Simulation summary

We ran r2SCAN on Sr2In5Sn4 [C2/m] and found that its ρλ product along the least favorable axis is 32.4 ×10⁻¹⁶ Ω m².
We ran r2SCAN on Ti6NiS2 [P-62m] and found that its ρλ product along the least favorable axis is 80.3 ×10⁻¹⁶ Ω m².
We ran r2SCAN on ScFeP [P-62m] and found that its ρλ product along the least favorable axis is 57.4 ×10⁻¹⁶ Ω m² and its spin polarisation of the current is 1 %.
We ran r2SCAN on Ca2Rh2In3 [C2/m] and found that its ρλ product along the least favorable axis is 32.5 ×10⁻¹⁶ Ω m².
When CaScAuZn [P4mm] is calculated with r2SCAN, the ρλ product along the least favorable axis is 20.4 ×10⁻¹⁶ Ω m².
We ran r2SCAN on Zr5C4N [R-3m] and found that its ρλ product along the least favorable axis is 33.1 ×10⁻¹⁶ Ω m².
We ran r2SCAN on PdSbS [Pca21] and found that its ρλ product along the least favorable axis is 26.9 ×10⁻¹⁶ Ω m².
When Ta2NbAl [P4/mmm] is calculated with r2SCAN, the ρλ product along the least favorable axis is 16.7 ×10⁻¹⁶ Ω m².
When TmRhGe [Pnma] is calculated with r2SCAN, the ρλ product along the least favorable axis is 29.8 ×10⁻¹⁶ Ω m².
When LaYNiCu [Amm2] is calculated with r2SCAN, the ρλ product along the least favorable axis is 18.2 ×10⁻¹⁶ Ω m².
When TiCr5 [Cmmm] is calculated with r2SCAN, the ρλ product along the least favorable axis is 30.3 ×10⁻¹⁶ Ω m² and the spin polarisation of the current is -23 %.
When NiAuO2 [R-3m] is calculated with r2SCAN+U, the ρλ product along the least favorable axis is 15.9 ×10⁻¹⁶ Ω m² and the spin polarisation of the current is 65 %.
We ran r2SCAN on UPdIn [P-62m] and found that its ρλ product along the least favorable axis is 46.6 ×10⁻¹⁶ Ω m².
When La4Rh2Sn [Cc] is calculated with r2SCAN, the ρλ product along the least favorable axis is 78.8 ×10⁻¹⁶ Ω m².
We ran r2SCAN on CaMgZn10 [Pmmm] and found that its ρλ product along the least favorable axis is 15.9 ×10⁻¹⁶ Ω m².
When Ba2Cu6GaSi [R-3m] is calculated with r2SCAN, the ρλ product along the least favorable axis is 34.4 ×10⁻¹⁶ Ω m².